Simulation summary

Cu2MgSnS4 (Pmn21), temperature: 300, bands: hse06, carriers: holes, doping: 19 / AMSET (r2SCAN's bands fitted to HSE06's, with spin-orbit coupling) / Seebeck coefficient with 10¹⁹ holes per cm³ at 300 K by AMSET: 373 μV/K / peak power factor with holes at 300 K by AMSET: 28.1 μW/(cm K²) / peak figure of merit with holes at 300 K for an assumed lattice: 0.43